When gaseous MoCpCl(CO)2 (name: dicarbonylchloro(cyclopentadienyl)molybdenum) is calculated with binary-encounter-Bethe (BEB) theory on Hartree-Fock orbitals with an ωB97M-V threshold (remark: not checked against measurements; Hartree-Fock's electronic state may differ from DFT's; a ground state's spin is unsure), the Maxwellian-averaged ionization rate coefficient at an electron temperature of 2 eV is 9.2e-16 m³/s, the Maxwellian-averaged ionization rate coefficient at an electron temperature of 3 eV is 5.8e-15 m³/s, the Maxwellian-averaged ionization rate coefficient at an electron temperature of 5 eV is 3.2e-14 m³/s and the Maxwellian-averaged ionization rate coefficient at an electron temperature of 10 eV is 1.6e-13 m³/s.